Ba3Al (space group Cmcm) by DFT-r2SCAN => bulk resistivity times mean free path along the axis where the product is largest 114 ×10⁻¹⁶ Ω m²
Ag4CaBa5 (space group C2/m, #12) by DFT-r2SCAN => atomic volume 42.0 Å³ per atom
AuAg3La (space group I4mm, #107) by DFT-r2SCAN => interband imaginary permittivity ε″ at 0.5 eV 96, interband imaginary permittivity ε″ at 0.75 eV 67, interband imaginary permittivity ε″ at 1 eV 38, interband imaginary permittivity ε″ at 1.25 eV 20, interband imaginary permittivity ε″ at 1.5 eV 12, interband imaginary permittivity ε″ at 2 eV 11
Ga4CdSrO8 (space group Imm2, #44) by DFT-r2SCAN => calculated minimum direct energy gap 2.97 eV
GaNiTi (space group P6_3/mmc, #194) by DFT-r2SCAN => E_f -0.55 eV per atom
FrK2Ga9 (space group I-4m2) by r2SCAN + SOC => bandgap (r2SCAN, SOC included) 0.25 eV
TmDyK2Te4 (space group P2/m, #10) by r2SCAN+rVV10 => E_f -1.64 eV per atom
PtAsP (space group P2_13, #198) by DFT-r2SCAN => second-order elastic constant C11 380 GPa, second-order elastic constant C12 66.0 GPa, second-order elastic constant C44 93.2 GPa
C12H14CuO7P2 (space group C2/c, #15) by r2SCAN+rVV10 => average Bader volume per Cu atom 9.1 Å^3, average Bader volume per H atom 5.1 Å^3, average Bader volume per C atom 12.0 Å^3, average Bader volume per P atom 3.4 Å^3, average Bader volume per O atom 15.6 Å^3
MgRhPdSn (space group F-43m) by DFT-r2SCAN => wavelength of the dip in R(λ) 460 nm, dip reflectivity R_dip 31 %
Ti3BO (space group Cmcm, #63) by DFT-r2SCAN => optical reflectivity R at 450 nm 47 %, optical reflectivity R at 550 nm 47 %, optical reflectivity R at 633 nm 50 %, optical reflectivity R at 650 nm 51 %
Ga6Ni4Y (space group P-6m2, #187) by DFT-r2SCAN => main component Vzz of the EFG tensor at Y -4.63 ×10²¹ V/m², ηQ(Y) 0.00
Mg3IO6 (space group R-3, #148) by r2SCAN + SOC => hole-band spin splitting 0.00 meV, valence-band spin-splitting strength αv 0.00 eV Å, spin-splitting energy ΔE (CB) 0.00 meV, k-linear conduction-band spin-splitting coefficient 0.00 eV Å
MgMn2(PO4)2 (space group Amm2) by r2SCAN+U => main component Vzz of the EFG tensor at Mg -2.96 ×10²¹ V/m², ηQ(Mg) 0.44, Mg NQCC (absolute value) 14.3 MHz, maximum magnesium nuclear quadrupole resonance (NQR) frequency 4.13 MHz, main component Vzz of the EFG tensor at Mn -3.38 ×10²¹ V/m², ηQ(Mn) 0.63
Ga2CuY (space group R-3m, #166) by DFT-r2SCAN => average Bader volume per Y atom 16.8 Å^3, average Bader volume per Cu atom 16.3 Å^3, average Bader volume per Ga atom 20.7 Å^3
Rh3CrTi4 (space group P4/mmm, #123) by DFT-r2SCAN => net magnetic moment μ 0.06 μB per atom